According to DFT-r2SCAN, the (0001) surface of Li2AcRh3 (P6/mmm) has a specific surface energy of 0.96 J/m^2.

According to r2SCAN+rVV10, trigonal EuPb2Bi2 intermetallic (P-3m1) has an E_form of -0.39 eV/atom.

At the Slack's formula on r2SCAN's elastic constants level, Ba2RhTaO6 (Fm-3m) shows a lattice thermal conductivity at 300 K from the Slack model of 18.0 W m-1 K-1.

According to r2SCAN+rVV10, cubic ScPd3H (scandium palladium hydride) (Pm-3m) has a density of 9.43 g cm⁻³, a formation energy with respect to competing phases of -21 meV/atom, an atomization energy per atom of 4.69 eV/atom and a density of states at the Fermi energy of 0.09 per eV per atom.

At the DFT-r2SCAN level, CeNiGe (Pnma) shows a density of 8.05 g cm⁻³, an atomization energy per atom of 4.91 eV/atom and a density of states at the Fermi energy of 0.651 per eV per atom.

According to r2SCAN+rVV10, MgAl2Se4 (R-3m) has an E_form of -1.05 eV/atom.

According to DFT-r2SCAN, the (331) facet of cubic LiScRuGe (lithium scandium ruthenium germanide) (F-43m) has a specific surface energy of 1.09 J/m^2.

At the DFT-r2SCAN level, the (10-10) facet of hexagonal SrCuSb (strontium copper antimonide) (P63/mmc) shows an ionisation energy of 3.53 eV.

According to r2SCAN+rVV10, hexagonal RbYTe2 (rubidium yttrium telluride) (P63/mmc) has a calculated electronic band gap of 1.66 eV.

At the r2SCAN+rVV10 level, RbLaPt4 (Pmma) shows an E_form of -0.72 eV/atom.

At the DFT-r2SCAN level, LaMgFeH7 (R-3m) shows a magnetic moment per atom of 0.00 μ_B/atom.

At the G₀W₀@r2SCAN level, PbZr3Si4O16 (Cm) shows a quasi-particle gap from single-shot GW of 4.15 eV.